Computed values

Calculations on yttrium replacing carbon in 3C-silicon carbide (No. 216) (Y relaxes away from the ideal site, net defect charge +3, phonon scattering by carriers not included) with HSE06 (partly with r2SCAN force constants) + T-matrix and Boltzmann transport (remark: the same calculation in r2SCAN missed its lab check on dopants that give free carriers; the defect's scattering is probably a little low; may not be converged in the phonon mesh; rough, as it's largely extrapolated to long waves; from a small supercell, whose images affect the defect strongly) yield a lattice thermal conductivity at 300 K (1e21 defects/cm³) of 42.1 W/(m K).